1. monoclinic EuFe4Cm3O12 (space group No. 6): r2SCAN+U electron effective mass 19.00 electron masses
2. rhombohedral Ni2O6SrTe (space group No. 146): r2SCAN+U bulk modulus 138 GPa
3. monoclinic C8H10MnN4O6 (space group No. 14): HSE06 computed least direct gap 4.15 eV
4. tetragonal Co2RuTa (space group No. 123): r2SCAN states at Fermi level with spin-orbit coupling 0.56 per eV per atom, cohesive energy with spin-orbit coupling 5.88 eV/atom
5. tetragonal AgTi8Zn3 (space group No. 123): r2SCAN volume 16.3 Å³ per atom
6. monoclinic Cl6Na3Ti (space group No. 14): HSE06 sizes of the largest moments within atomic spheres (Ti) 0.83 μB
7. Mn4InGeC2 (space group P-6m2): r2SCAN field gradient Vzz (In) -13.8 ×10²¹ V/m², field gradient's asymmetry (In) 0.00, quadrupole coupling size (In) 258 MHz, highest NQR line (In) 43.1 MHz, field gradient Vzz (Ge) -12.6 ×10²¹ V/m², field gradient's asymmetry (Ge) 0.00
8. monoclinic CdCl8Fe2Rb (space group No. 12): r2SCAN+U+rVV10 field gradient Vzz (Fe) -8.26 ×10²¹ V/m², field gradient's asymmetry (Fe) 0.01